{"compound": "yttrium germanide (YGe3)", "space_group": "Cmcm, No. 63", "system": "(110) facet, 7.8 Å film", "method": "PBEsol", "calculated band gap [eV]": 0.0}
{"compound": "FeCr2S4", "space_group": "C2/m", "system": "(001) surface, 15.3 Å film", "method": "HSE06", "calculated band gap [eV]": 0.0}